Simulation summary

Q: What does r2SCAN+rVV10 give for H2O2 on unpassivated, bare Ta(110) (coverage 0.81 per nm², reacted: split into 2 × OH (on Ta), 1 O-O bond opened)?
A: The nonlocal dispersion contribution to the adsorption energy is -0.26 eV.

Task: estimate the r2SCAN+rVV10 result for F2 on unpassivated, bare Cu(100) (coverage 0.99 per nm², reacted: split into 2 × F (on Cu), 1 F-F bond opened).
Answer: nonlocal dispersion contribution to the adsorption energy -0.13 eV